Calculated properties

optB88-vdW//rev-vdW-DF2 run on CH adsorbed on Ir(211) precovered with 3.7 O per nm², 1.09 nm² cell (remark: the same calculation in rev-vdW-DF2 missed its lab check on clean surfaces) finished: ΔE_f [CH4(g)/H2(g) reference] = 0.80 eV, change in adsorbate binding energy from the clean surface (positive = weakened, negative = strengthened) = 0.29 eV